DFT results

- hexagonal Lu2Y in P6/mmm: r²SCAN D_calc 7.93 g cm⁻³, E_hull (compound itself excluded from the hull) 95 meV/atom, crystal binding energy relative to isolated atoms 4.16 eV per atom, DOS at EF 1.03 per eV per atom
- orthorhombic InN in Pbam: r²SCAN D_calc 6.73 g cm⁻³, E_hull (compound itself excluded from the hull) 30 meV/atom, crystal binding energy relative to isolated atoms 3.66 eV per atom; vs lab value: InN (P63mc): cohesive energy 3.86 eV per atom (heats of formation); InN (wurtzite, P63mc): density 6810 kg/m³ (300 K)
- monoclinic CuAlTeSe in Cc: r2SCAN+rVV10 D_calc 5.12 g cm⁻³, E_hull (compound itself excluded from the hull) 15 meV/atom, crystal binding energy relative to isolated atoms 3.81 eV per atom
- rhombohedral Hg3MoO6 in R-3: r²SCAN D_calc 9.25 g cm⁻³, E_hull (compound itself excluded from the hull) 180 meV/atom, crystal binding energy relative to isolated atoms 3.33 eV per atom
- triclinic Na2ZnGa3F12 in P-1: r²SCAN D_calc 3.96 g cm⁻³, E_hull (compound itself excluded from the hull) 123 meV/atom, crystal binding energy relative to isolated atoms 3.99 eV per atom, DOS at EF 0.07 per eV per atom
- monoclinic GeSe in C2/m: r2SCAN+rVV10 D_calc 4.79 g cm⁻³, E_hull (compound itself excluded from the hull) 43 meV/atom, crystal binding energy relative to isolated atoms 3.57 eV per atom; vs lab value: GeSe (Pnma): cohesive energy 642 kJ/mol, or 3.33 eV per atom (heats of formation); GeSe (orthorhombic, Pnma): density 5.56 g/cm³
- rhombohedral YTh3C2As2 in R-3m: GGA-PBEsol D_calc 9.16 g cm⁻³, E_hull (compound itself excluded from the hull) 28 meV/atom, DOS at EF 0.24 per eV per atom
- orthorhombic CdSbAs in I212121: r²SCAN D_calc 6.03 g cm⁻³, E_hull (compound itself excluded from the hull) 4 meV/atom, crystal binding energy relative to isolated atoms 2.27 eV per atom
- hexagonal NbSi2N4 in P63/mmc: r²SCAN D_calc 4.50 g cm⁻³, E_hull (compound itself excluded from the hull) 108 meV/atom, crystal binding energy relative to isolated atoms 6.14 eV per atom
- tetragonal Ru2Ir3Be in P4/mmm: r²SCAN D_calc 17.00 g cm⁻³, E_hull (compound itself excluded from the hull) 33 meV/atom, crystal binding energy relative to isolated atoms 6.49 eV per atom, DOS at EF 0.71 per eV per atom
- Ga2TaNb3O12 in Cm: r²SCAN D_calc 6.54 g cm⁻³, crystal binding energy relative to isolated atoms 6.38 eV per atom
- zincblende CdSe: r²SCAN D_calc 5.51 g cm⁻³, E_hull (compound itself excluded from the hull) -415 meV/atom, crystal binding energy relative to isolated atoms 2.56 eV per atom; vs lab value: density 5.7 g/cm³ (zincblende, 300 K); CdSe (P63mc): cohesive energy 484 kJ/mol (heats of formation)